Computed values

compound; space group; method; remark; result; measured
CdZnSe2; P63mc; Stillinger-Weber (force field); without LO-TO splitting; highest Γ-point phonon frequency 318 cm-1; -
ordered PbSn0.5Ge0.5; P-4m2, No. 115; LAK; -; formation energy 0.15 eV atom⁻¹; -
Ti2GaAl; Cmmm; LDA; doubtful: it includes the strain energy of another functional's geometry; formation energy -0.48 eV atom⁻¹; -
boron nitride; Fm-3m, No. 225; PET-OMAD-S (machine-learned potential); doubtful: it includes the strain energy of another functional's geometry; formation energy 0.30 eV atom⁻¹; BN (phase not stated): formation enthalpy -254.4 kJ/mol (298 K)